First-principles data

At the revPBE level, B2 RuTi [Pm-3m] shows an elastic stiffness coefficient c44 of 87.28 GPa, a Poisson's ratio ν_H in the Hill approximation of 0.280, an aggregate compressional wave velocity V_P of 6.506 km/s, a transverse sound velocity v_t of the polycrystalline aggregate of 3.598 km/s and a Debye temperature derived from elastic moduli of 485.0 K.
According to MACE-MPA-0 (machine-learned potential), YIn2GaO6 [P-6m2] has an elastic stiffness coefficient c44 of 52.97 GPa, a Poisson's ratio ν_H in the Hill approximation of 0.355, an aggregate compressional wave velocity V_P of 5.949 km/s, a transverse sound velocity v_t of the polycrystalline aggregate of 2.820 km/s and a Debye temperature derived from elastic moduli of 395.3 K.